First-principles data

formula & space group & method & remark & result \\
\hline
C2 Si2 Ta1 Ti3 & Pmm2 & SevenNet-l3i5 (machine-learned potential) & without LO-TO splitting & highest phonon wavenumber at q = 0 (without LO–TO splitting) 656 cm⁻¹ \\
CsCaP & P4/nmm & r2SCAN meta-GGA & - & lowest ω_opt(Γ) (< 0 if imaginary) 49.73 cm⁻¹; orientationally averaged electronic relative permittivity ε_r,∞ 5.247; isotropically averaged refractive index n(λ → ∞) 2.291; birefringence Δn (n_e − n_o) -0.047 \\